{"formula": "bare θ-TaN(0001), ending in Ta", "case": "surface Ta atom (bonded to H and 3 N; level with the adsorbate-free surface's top heavy atom) beside reacted acetic acid (split into C2H3O (on Ta), O (on Ta) and H (on Ta)), surface coverage 1.12 nm⁻²", "xc": "PBEsol ΔSCF on r²SCAN+rVV10 geometries", "remark": "its lab check passed, but had no case like this; the surface is metastable, as it has a lower form; other products may be lower", "Ta 4f7/2 CLS relative to the substrate component [eV]": -0.64}